We ran r²SCAN on a dilute solid solution of palladium in hexagonal divanadium nitride and found that its palladium heat of solution is 2.43 eV, its enthalpy of solution of Pd at saturation is 2.62 eV and its Pd solute misfit volume ΔV is 3.9 Å3.
When a dilute solid solution of palladium in hexagonal Ir₂B (space group P6₃/mmc) is calculated with r²SCAN, the palladium heat of solution is 0.19 eV, the enthalpy of solution of Pd at saturation is 0.50 eV and the Pd solute misfit volume ΔV is 0.5 Å3.
We ran r²SCAN on a dilute Pd solute in TaRu3 (space group Pm-3m) and found that its palladium heat of solution is -0.39 eV, its enthalpy of solution of Pd at saturation is -0.10 eV and its Pd solute misfit volume ΔV is 0.7 Å3.
When a dilute solid solution of palladium in tetragonal ScZrN₂ (space group P4/mmm) is calculated with r²SCAN, the palladium heat of solution is 1.83 eV, the enthalpy of solution of Pd at saturation is 2.00 eV and the Pd solute misfit volume ΔV is 3.6 Å3.
When a dilute solid solution of palladium in orthorhombic Ru₅Si₃ (space group Pbam) is calculated with r²SCAN, the palladium heat of solution is -0.28 eV, the enthalpy of solution of Pd at saturation is 0.09 eV and the Pd solute misfit volume ΔV is 1.7 Å3.